DFT results

DFT-HSE06 predicts that substitutional Cu on the Zn site in LaPt<sub>4</sub>Zn (space group Cmmm, No. 65) (1 out of 6) (remark: doubtful: it includes the strain energy of another functional's geometry) has a ΔE<sub>sub</sub> of 0.90 eV. DFT-HSE06 gives substitutional Sb on the Nb site in a sheet of HfNb<sub>2</sub>Se<sub>6</sub> (1 out of 6) (remark: doubtful: it includes the strain energy of another functional's geometry) a ΔE<sub>sub</sub> of 2.16 eV. PET-OMat-S (machine-learned potential) predicts that substitutional Si on the As site (site 1 of 2) in Al<sub>3</sub>PAs<sub>2</sub> (space group P6<sub>3</sub>mc, No. 186) (1 out of 16) has a ΔE<sub>sub</sub> of 1.81 eV. DFT-r2SCAN predicts that substitutional Rh on the Co site in VCo<sub>3</sub> (space group Pm-3m, No. 221) (1 out of 24) has a ΔE<sub>sub</sub> of -0.32 eV. DFT-r2SCAN predicts that substitutional Hg on the Ag site in La<sub>2</sub>AgP<sub>2</sub>O (space group C2/m, No. 12) (1 out of 6) has a ΔE<sub>sub</sub> of 0.85 eV. PET-MAD-S 1.6 (machine-learned potential) predicts that substitutional Ga on the Si site (6-fold site) in BaAu<sub>6</sub>Si<sub>8</sub> (space group R-3, No. 148) (1 out of 16) has a ΔE<sub>sub</sub> of -0.01 eV. DFT-r2SCAN predicts that substitutional Ge on the Sb site in In<sub>2</sub>Al<sub>2</sub>As<sub>3</sub>Sb (space group P3m1, No. 156) (1 out of 4) has a ΔE<sub>sub</sub> of 0.94 eV. vdW-DF gives La substituting for Ba in BaPt4Si4 (space group I4/m) (1 in 4) (remark: doubtful: it includes the strain energy of another functional's geometry) a ΔE<sub>sub</sub> of 0.48 eV. r²SCAN+rVV10 predicts that substitutional Mo on the Zn site in Cu<sub>2</sub>ZnSnS<sub>4</sub> (space group I-42m, No. 121) (1 out of 5) has a ΔE<sub>sub</sub> of 2.38 eV. DFT-HSE06 predicts that Ga substituting for Hg (site 2 of 2) in CdHg4Te5 (space group Cm) (1 in 12) (remark: doubtful) has a ΔE<sub>sub</sub> of 0.26 eV. DFT-r2SCAN gives Nb substituting for Zr in ZrTi2InB (space group P2/m) (1 in 6) a ΔE<sub>sub</sub> of 0.55 eV. DFT-r2SCAN predicts that Mn substituting for Ti (next to 9 Pd and 5 Ti) in Ti3Pd5 (space group P4/mmm) (1 in 12) has a ΔE<sub>sub</sub> of 0.39 eV. DFT-PBEsol predicts that substitutional Y on the In site in chalcopyrite CuInSe<sub>2</sub> (space group I-42d, No. 122) (1 out of 8) has a ΔE<sub>sub</sub> of -2.23 eV. PET-OMat-S (machine-learned potential) gives substitutional Ge on the In site in Ti<sub>2</sub>Ir<sub>2</sub>Co<sub>2</sub>ZnIn (space group P-4m2, No. 115) (1 out of 4) a ΔE<sub>sub</sub> of -0.77 eV. vdW-DF2 gives Zn substituting for Al in HfFePtAl (space group F-43m) (1 in 8) (remark: doubtful: it includes the strain energy of another functional's geometry) a ΔE<sub>sub</sub> of 0.92 eV. DFT-PBEsol predicts that substitutional Nb on the Ta site in TaRhSi (space group Pnma, No. 62) (1 out of 8) has a ΔE<sub>sub</sub> of -0.14 eV. DFT-r2SCAN gives substitutional Cs on the K site (next to 6 Bi and 8 K) in K<sub>5</sub>AuBi<sub>2</sub> (space group R-3m, No. 166) (1 out of 20) a ΔE<sub>sub</sub> of -0.02 eV. DFT (LDA) gives substitutional Ge on the Au site in L10 AuCu (1 out of 16) (remark: doubtful: it includes the strain energy of another functional's geometry) a ΔE<sub>sub</sub> of 0.00 eV. SG4 predicts that Li substituting for Bi (site 1 of 2) in rhombohedral BaBiO3 (space group R-3) (1 in 6) (remark: doubtful: it includes the strain energy of another functional's geometry) has a ΔE<sub>sub</sub> of 0.22 eV. SG4 predicts that La substituting for Lu (7-fold site) in Lu3TaO7 (space group C2221) (1 in 12) (remark: doubtful: it includes the strain energy of another functional's geometry) has a ΔE<sub>sub</sub> of 0.22 eV. DFT-HSE06 gives substitutional Cd on the In site in InCuHfSe<sub>3</sub> (space group Cmcm, No. 63) (1 out of 6) a ΔE<sub>sub</sub> of 0.94 eV. DFT-r2SCAN predicts that Ga substituting for Zn in Mg5Zn (space group R32) (1 in 8) has a ΔE<sub>sub</sub> of -0.19 eV. BLYP gives substitutional Au on the Pt site (9-fold site) in HfPt<sub>2</sub>NiSi<sub>4</sub> (space group Pm, No. 6) (1 out of 8) (remark: doubtful: it includes the strain energy of another functional's geometry) a ΔE<sub>sub</sub> of 1.39 eV. DFT-HSE06 predicts that substitutional Y on the Zr site in ZrIr<sub>2</sub>In (space group P4/mmm, No. 123) (1 out of 8) has a ΔE<sub>sub</sub> of -0.01 eV.